{"formula": "TiCu₂O₃", "sg": "C2/m", "xc": "r2SCAN+U", "bulk modulus [GPa]": 147}
{"formula": "Cu₂SrO₂", "sg": "I4₁/amd", "xc": "r2SCAN", "bulk modulus [GPa]": 83}